We ran transition-state theory with Eckart tunneling on ωB97M-V//ωB97X-D3(BJ) on the gas-phase abstraction Ru(PhEt)(chd) + OH → Ru(cyclo[C(CHCH3)CHCHCHCHCH])(chd) + H2O (PhEt: ethylbenzene, chd: 1,3-cyclohexadiene) (remark: not checked against measurements; in ωB97M-V at 300 °C it's limited by collisions, so only an upper bound; overstated, as the saddle lies below the reactants; a second search found a slower path, over a saddle) and found that its log10 of the reaction probability per collision (100 °C, high-pressure limit) is 0.0, its log10 of the reaction probability per collision (200 °C, high-pressure limit) is 0.0, its log10 of the reaction probability per collision (300 °C, high-pressure limit) is -0.2 and its log10 of the reaction probability per collision (400 °C, high-pressure limit) is -0.5.

We ran transition-state theory on rev-vdW-DF2//r2SCAN+rVV10 on the reaction C3H9Si* + H2O → C3H10Si + OH* at a full inhibitor layer of chlorotrimethylsilane (bound by SiMe3Cl → SiC3H9* + Cl*; 2.0 per nm²) on bare W(110) surface (lateral cell area 1.48 nm², under 10 Pa of gas) (remark: r2SCAN+rVV10 missed its lab check on layers' densities and losses; the products lie above the transition state) and found that its log10 of the reaction probability per collision (250 °C) is -1.6.

We ran transition-state theory on rev-vdW-DF2//r2SCAN+rVV10 on the reaction N-H* + BCl3 → N-BCl2* + HCl on amorphous Si3N4 with 4.3 NH2 and 4.3 NH per nm² (1.16 nm² cell, gas at 10 Pa) (remark: this method missed its lab check on sticking probabilities; its edge-sharing tetrahedra may be unusually reactive; one patch of a glass that a learned potential made; the slab has a lower form) and found that its log10 of the reaction probability per collision (250 °C) is 0.0.

We ran transition-state theory on ωB97M-V//r2SCAN+rVV10 on the reaction [C5H7O2]* + Hf(OtBu)4 → OtBu* + [C5H7O2]Hf(OtBu)3* (Hf(OtBu)4 = tetrakis(tert-butoxo)hafnium) at a full inhibitor layer of acetylacetone (enol) (bound by Hacac + OH* → C5H7O2* + H2O; 3.3 per nm²) on a-HfO2 slab with 6.7 surface OH per nm² (lateral cell area 1.19 nm², under 10 Pa of gas) (remark: not checked against measurements; a higher saddle may lie on the way; an unconfirmed saddle; one patch of a glass that a learned potential made; with estimated vibrations) and found that its log10 of the reaction probability per collision (250 °C) is -32.7.

When the reaction MoCl5 → MoCl4* + Cl* at a full inhibitor layer of tris(dimethylamino)(methyl)silane (bound by SiMe(NMe2)3 → SiC5H15N2* + C2H6N*; 1.3 per nm²) on bare Mo(110) surface (lateral cell area 1.54 nm², under 10 Pa of gas) is calculated with transition-state theory on r2SCAN+rVV10 (remark: not checked against measurements; an upper limit; the inhibitors move aside, over an unknown barrier; with estimated vibrations), the log10 of the reaction probability per collision (400 °C) is 0.0.

We ran transition-state theory with Eckart tunneling on ωB97M-V//ωB97X-D3(BJ) on the gas-phase reaction Ru(C2H5)Cp(CO) + B(OH)(OSiH3)2 → RuH(OB(OSiH3)2)(C2H5)Cp(CO) (second reactant: a molecular model of boron's hydroxyl; surface modeled: silica) (remark: not checked against measurements) and found that its log10 of the reaction probability per collision (100 °C, high-pressure limit) is -18.1, its log10 of the reaction probability per collision (200 °C, high-pressure limit) is -15.7, its log10 of the reaction probability per collision (300 °C, high-pressure limit) is -14.2 and its log10 of the reaction probability per collision (400 °C, high-pressure limit) is -13.1.

We ran transition-state theory with Eckart tunneling on ωB97M-V//ωB97X-D3(BJ) on the gas-phase reaction HfF4 + HI → HfF3I + HF (remark: this method missed its lab check on rates) and found that its log10 of the reaction probability per collision (100 °C, high-pressure limit) is -7.7, its log10 of the reaction probability per collision (200 °C, high-pressure limit) is -6.8, its log10 of the reaction probability per collision (300 °C, high-pressure limit) is -6.2 and its log10 of the reaction probability per collision (400 °C, high-pressure limit) is -5.7.

When the reaction O-H* + Ru(EtCp)(NC4H4) → O-Ru(EtCp)* + pyrrole (Ru(EtCp)(NC4H4) = (ethylcyclopentadienyl)(pyrrolyl)ruthenium) at a full inhibitor layer of bis(dimethylamino)dimethylsilane (bound by SiMe2(NMe2)2 + H* → SiC4H12N* + C2H7N; 2.1 per nm²), less one molecule per cell, on amorphous SiO2 with 4.1 OH per nm² (1.45 nm² cell, gas at 10 Pa) is calculated with transition-state theory on ωB97M-V//r2SCAN+rVV10 (remark: not checked against measurements; no saddle was found; one patch of a glass that a learned potential made; the products lie above the transition state; the reference layer relaxed to a lower form; the slab has a lower form; with estimated vibrations), the log10 of the reaction probability per collision (250 °C) is -12.0.

We ran transition-state theory with Eckart tunneling on ωB97M-V//ωB97X-D3(BJ) on the reaction of SiBr4 with SiH4 to form SiH3SiBr3 and HBr in the gas phase (remark: not checked against measurements) and found that its log10 of the reaction probability per collision (100 °C, high-pressure limit) is -39.0, its log10 of the reaction probability per collision (200 °C, high-pressure limit) is -31.4, its log10 of the reaction probability per collision (300 °C, high-pressure limit) is -26.5 and its log10 of the reaction probability per collision (400 °C, high-pressure limit) is -22.9.

When the reaction [C4H9O3P]H* + Mo(NtBu)2(NMe2)2 → [C4H9O3P]Mo(NtBu)2(NMe2)* + HNMe2 (Mo(NtBu)2(NMe2)2 = bis(tert-butylimido)bis(dimethylamido)molybdenum) at a full inhibitor layer of butylphosphonic acid (bound by BuPO3H2 + OH* → PC4H10O3* + H2O; 5.4 per nm²), less one molecule per cell, on a-Al2O3 slab with 7.2 surface OH per nm² (lateral cell area 1.11 nm², under 10 Pa of gas) is calculated with transition-state theory on optB88-vdW//r2SCAN+rVV10 (remark: not checked against measurements; an upper limit; one patch of a glass that a learned potential made; the reference layer relaxed to a lower form; the slab has a lower form; with estimated vibrations), the log10 of the reaction probability per collision (250 °C) is 0.0.

We ran transition-state theory with Eckart tunneling on ωB97M-V//ωB97X-D3(BJ) on Co(CO)2(NO) + CH3OH → CoH(CH3O)(CO)2(NO) (gas phase, oxidative addition) (remark: this method missed its lab check on rates; spin-contaminated; may be far slower at low pressure) and found that its log10 of the reaction probability per collision (100 °C, high-pressure limit) is -24.4, its log10 of the reaction probability per collision (200 °C, high-pressure limit) is -20.4, its log10 of the reaction probability per collision (300 °C, high-pressure limit) is -17.7 and its log10 of the reaction probability per collision (400 °C, high-pressure limit) is -15.9.

When the reaction O-H* + Ru(EtCp)2 → O-Ru(EtCp)* + EtCpH (Ru(EtCp)2 = bis(ethylcyclopentadienyl)ruthenium) at a full inhibitor layer of acetic acid (bound by AcOH + OH* → C2H3O2* + H2O; 3.9 per nm²), less one molecule per cell, on amorphous Ta2O5 with 4.7 OH per nm² (1.27 nm² cell, gas at 10 Pa) is calculated with transition-state theory on ωB97M-V//r2SCAN+rVV10 (remark: not checked against measurements; no saddle was found; one patch of a glass that a learned potential made; the products lie above the transition state; the slab has a lower form; with estimated vibrations), the log10 of the reaction probability per collision (250 °C) is -13.0.

We ran transition-state theory on r2SCAN+rVV10 on the reaction MoO2Cl2 → MoO2Cl* + Cl* at a full inhibitor layer of aniline (bound by aniline → C6H6N* + ½ H2; 1.9 per nm²) on bare Ru(0001) (1.57 nm² cell, gas at 10 Pa) (remark: not checked against measurements; an upper limit; with estimated vibrations) and found that its log10 of the reaction probability per collision (400 °C) is 0.0.

When CuI + HCl → CuHClI (gas phase, oxidative addition) is calculated with transition-state theory with Eckart tunneling on ωB97M-V//ωB97X-D3(BJ) (remark: this method missed its lab check on rates; needs a change of spin, so may be far slower; may be far slower at low pressure; a path in another spin may be far faster), the log10 of the reaction probability per collision (100 °C, triplet path, high-pressure limit) is -37.3, the log10 of the reaction probability per collision (200 °C, triplet path, high-pressure limit) is -29.8, the log10 of the reaction probability per collision (300 °C, triplet path, high-pressure limit) is -24.9 and the log10 of the reaction probability per collision (400 °C, triplet path, high-pressure limit) is -21.5.

When the reaction [CH3O]* + Hf(NMe2)4 → NMe2* + [CH3O]Hf(NMe2)3 (Hf(NMe2)4 = tetrakis(dimethylamido)hafnium) at a full inhibitor layer of trimethoxy(propyl)silane (bound by Si(nPr)(OMe)3 → SiC5H13O2* + CH3O*; 1.7 per nm²) on bare TiN(100) (1.78 nm² cell, gas at 10 Pa) is calculated with transition-state theory on rev-vdW-DF2//r2SCAN+rVV10 (remark: not checked against measurements; an unconfirmed saddle; with estimated vibrations), the log10 of the reaction probability per collision (250 °C) is -17.9.

When Rh(CH2CHCH2)3 + (CH3)3CNH2 → Rh((CH3)3CNH)(CH2CHCH2)2 + CH3CHCH2 (protonolysis, gas phase) is calculated with transition-state theory with Eckart tunneling on ωB97M-V//ωB97X-D3(BJ) (remark: this method missed its lab check on rates), the log10 of the reaction probability per collision (100 °C, high-pressure limit) is -19.5, the log10 of the reaction probability per collision (200 °C, high-pressure limit) is -16.9, the log10 of the reaction probability per collision (300 °C, high-pressure limit) is -15.2 and the log10 of the reaction probability per collision (400 °C, high-pressure limit) is -14.0.

We ran transition-state theory with Eckart tunneling on ωB97M-V//ωB97X-D3(BJ) on the vapor-phase ligand metathesis of WOCl4 with Al(CH3)3 giving WO(CH3)Cl3 and Al(CH3)2Cl (remark: not checked against measurements; overstated, as the saddle lies below the reactants) and found that its log10 of the reaction probability per collision (100 °C, high-pressure limit) is -1.7, its log10 of the reaction probability per collision (200 °C, high-pressure limit) is -2.6, its log10 of the reaction probability per collision (300 °C, high-pressure limit) is -3.1 and its log10 of the reaction probability per collision (400 °C, high-pressure limit) is -3.5.

When the gas-phase protolysis Ir(EtCp)(chd) + N2H4 → Ir(NH2NH)(chd) + EtCpH (EtCpH: 1-ethylcyclopentadiene, chd: 1,3-cyclohexadiene) is calculated with transition-state theory with Eckart tunneling on ωB97M-V//ωB97X-D3(BJ) (remark: this method missed its lab check on rates), the log10 of the reaction probability per collision (100 °C, high-pressure limit) is -28.4, the log10 of the reaction probability per collision (200 °C, high-pressure limit) is -23.5, the log10 of the reaction probability per collision (300 °C, high-pressure limit) is -20.3 and the log10 of the reaction probability per collision (400 °C, high-pressure limit) is -18.0.

When the reaction of BBr3 with Si2H6 to form BBr2SiH3 and SiH3Br in the gas phase is calculated with transition-state theory with Eckart tunneling on ωB97M-V//ωB97X-D3(BJ) (remark: not checked against measurements), the log10 of the reaction probability per collision (100 °C, high-pressure limit) is -24.2, the log10 of the reaction probability per collision (200 °C, high-pressure limit) is -20.3, the log10 of the reaction probability per collision (300 °C, high-pressure limit) is -17.7 and the log10 of the reaction probability per collision (400 °C, high-pressure limit) is -15.9.

We ran transition-state theory with Eckart tunneling on ωB97M-V//ωB97X-D3(BJ) on the gas-phase silylation Mo((CH3)3CN)2(N(CH3)2)2 + Si2H6 → Mo((CH3)3CN)2(N(CH3)2)(SiH3) + SiH3N(CH3)2 (remark: not checked against measurements) and found that its log10 of the reaction probability per collision (100 °C, high-pressure limit) is -18.2, its log10 of the reaction probability per collision (200 °C, high-pressure limit) is -16.0, its log10 of the reaction probability per collision (300 °C, high-pressure limit) is -14.5 and its log10 of the reaction probability per collision (400 °C, high-pressure limit) is -13.5.

We ran transition-state theory with Eckart tunneling on ωB97M-V//ωB97X-D3(BJ) on the reaction of Ta(CH3)3Cl2 with SiH4 to form Ta(SiH3)(CH3)3Cl and HCl in the gas phase (remark: not checked against measurements) and found that its log10 of the reaction probability per collision (100 °C, high-pressure limit) is -30.4, its log10 of the reaction probability per collision (200 °C, high-pressure limit) is -24.7, its log10 of the reaction probability per collision (300 °C, high-pressure limit) is -20.9 and its log10 of the reaction probability per collision (400 °C, high-pressure limit) is -18.2.

We ran transition-state theory with Eckart tunneling on ωB97M-V//ωB97X-D3(BJ) on the gas-phase reaction BCl3 + HCOOH → BCl2OCHO + HCl (remark: this method missed its lab check on rates; overstated, as the saddle lies below the reactants) and found that its log10 of the reaction probability per collision (100 °C, high-pressure limit) is -4.4, its log10 of the reaction probability per collision (200 °C, high-pressure limit) is -4.5, its log10 of the reaction probability per collision (300 °C, high-pressure limit) is -4.6 and its log10 of the reaction probability per collision (400 °C, high-pressure limit) is -4.6.

When the reaction MoF6 → MoF5* + F* (with further changes of bonds) on clean (001) surface of C54-TiSi2 (lateral cell area 1.57 nm², under 10 Pa of gas) is calculated with transition-state theory on rev-vdW-DF2//r2SCAN+rVV10 (remark: this method missed its lab check on sticking probabilities; a lower, reacted state exists; an upper limit; no saddle was found; the slab has a lower form), the log10 of the reaction probability per collision (250 °C) is 0.0.

When the gas-phase reaction MoOF4 + HOSiH2OSiH2OH → MoO(OSiH2OSiH2OH)F3 + HF (second reactant: a molecular model of a pair of neighbouring silanols; surface modeled: silica) is calculated with transition-state theory with Eckart tunneling on ωB97M-V//ωB97X-D3(BJ) (remark: not checked against measurements; a proton relay through the neighboring OH wasn't searched, and can be far lower), the log10 of the reaction probability per collision (100 °C, high-pressure limit) is -6.8, the log10 of the reaction probability per collision (200 °C, high-pressure limit) is -6.8, the log10 of the reaction probability per collision (300 °C, high-pressure limit) is -6.7 and the log10 of the reaction probability per collision (400 °C, high-pressure limit) is -6.7.

When the gas-phase reaction MoO2Br2 + C6H5OH → MoO2(OC6H5)Br + HBr (second reactant: a molecular model of a phenolic hydroxyl; surface modeled: an oxidised carbon mask, or a resist) is calculated with transition-state theory with Eckart tunneling on ωB97M-V//ωB97X-D3(BJ) (remark: not checked against measurements), the log10 of the reaction probability per collision (100 °C, high-pressure limit) is -12.5, the log10 of the reaction probability per collision (200 °C, high-pressure limit) is -11.2, the log10 of the reaction probability per collision (300 °C, high-pressure limit) is -10.3 and the log10 of the reaction probability per collision (400 °C, high-pressure limit) is -9.7.

We ran transition-state theory with Eckart tunneling on ωB97M-V//ωB97X-D3(BJ) on the vapor-phase ligand metathesis of Si(CH3)4 with BH3 giving SiH(CH3)3 and BH2CH3 (remark: not checked against measurements) and found that its log10 of the reaction probability per collision (100 °C, high-pressure limit) is -11.7, its log10 of the reaction probability per collision (200 °C, high-pressure limit) is -10.2, its log10 of the reaction probability per collision (300 °C, high-pressure limit) is -9.2 and its log10 of the reaction probability per collision (400 °C, high-pressure limit) is -8.4.

When the gas-phase reaction Si(CH3)2(N(CH3)2)2 + SiCl(OSiH3)3 → SiCl(CH3)2(N(CH3)2) + Si(OSiH3)3(N(CH3)2) (second reactant: a molecular model of a chloride; surface modeled: silica) is calculated with transition-state theory with Eckart tunneling on ωB97M-V//ωB97X-D3(BJ) (remark: not checked against measurements; part of the path wasn't followed, so the barrier may be higher), the log10 of the reaction probability per collision (100 °C, high-pressure limit) is -21.4, the log10 of the reaction probability per collision (200 °C, high-pressure limit) is -18.8, the log10 of the reaction probability per collision (300 °C, high-pressure limit) is -17.0 and the log10 of the reaction probability per collision (400 °C, high-pressure limit) is -15.7.

We ran transition-state theory with Eckart tunneling on ωB97M-V//ωB97X-D3(BJ) on the gas-phase silylation ZnCl2 + Si2H6 → Zn(SiH3)Cl + SiH3Cl (remark: not checked against measurements) and found that its log10 of the reaction probability per collision (100 °C, high-pressure limit) is -20.5, its log10 of the reaction probability per collision (200 °C, high-pressure limit) is -16.9, its log10 of the reaction probability per collision (300 °C, high-pressure limit) is -14.6 and its log10 of the reaction probability per collision (400 °C, high-pressure limit) is -13.0.

When the gas-phase reaction H2O + Si(OCH3)(OSiH3)3 → Si(OH)(OSiH3)3 + CH3OH (second reactant: a molecular model of a methoxy group; surface modeled: silica) is calculated with transition-state theory with Eckart tunneling on ωB97M-V//ωB97X-D3(BJ) (remark: not checked against measurements), the log10 of the reaction probability per collision (100 °C, high-pressure limit) is -45.2, the log10 of the reaction probability per collision (200 °C, high-pressure limit) is -36.8, the log10 of the reaction probability per collision (300 °C, high-pressure limit) is -31.3 and the log10 of the reaction probability per collision (400 °C, high-pressure limit) is -27.3.

We ran transition-state theory with Eckart tunneling on ωB97M-V//ωB97X-D3(BJ) on the gas-phase reaction Hf(CH3)2Cp2 + cyclo[OSiH2OSiH2] → Hf(OSiH2OSiH2(cyclo[CHCHCHCHCH]))(CH3)2Cp (second reactant: a molecular model of a siloxane ring of two Si; surface modeled: silica) (remark: not checked against measurements) and found that its log10 of the reaction probability per collision (100 °C, high-pressure limit) is -15.6, its log10 of the reaction probability per collision (200 °C, high-pressure limit) is -13.6, its log10 of the reaction probability per collision (300 °C, high-pressure limit) is -12.2 and its log10 of the reaction probability per collision (400 °C, high-pressure limit) is -11.2.

When the gas-phase reaction HCl + cyclo[OSiH2OSiH2OSiH2OSiH2] → HOSiH2OSiH2OSiH2OSiH2Cl (second reactant: a molecular model of a siloxane ring of four Si; surface modeled: silica) is calculated with transition-state theory with Eckart tunneling on ωB97M-V//ωB97X-D3(BJ) (remark: not checked against measurements; part of the path wasn't followed, so the barrier may be higher), the log10 of the reaction probability per collision (100 °C, high-pressure limit) is -15.6, the log10 of the reaction probability per collision (200 °C, high-pressure limit) is -13.1, the log10 of the reaction probability per collision (300 °C, high-pressure limit) is -11.5 and the log10 of the reaction probability per collision (400 °C, high-pressure limit) is -10.3.

When the gas-phase reaction RuO4 + Si(NH2)(OSiH3)3 → RuO3(NHSi(OSiH3)3)(OH) (second reactant: a molecular model of an amino group on oxide; surface modeled: silicon oxynitride) is calculated with transition-state theory with Eckart tunneling on ωB97M-V//ωB97X-D3(BJ) (remark: not checked against measurements; spin-contaminated; part of the path wasn't followed, so the barrier may be higher), the log10 of the reaction probability per collision (100 °C, high-pressure limit) is -23.9, the log10 of the reaction probability per collision (200 °C, high-pressure limit) is -20.2, the log10 of the reaction probability per collision (300 °C, high-pressure limit) is -17.8 and the log10 of the reaction probability per collision (400 °C, high-pressure limit) is -16.0.